DFT results

At the r2SCAN level, a (010) slab of tellurium dioxide (TeO2) (#46) (O termination above TeO2) shows a surface energy γ of 0.38 J/m2.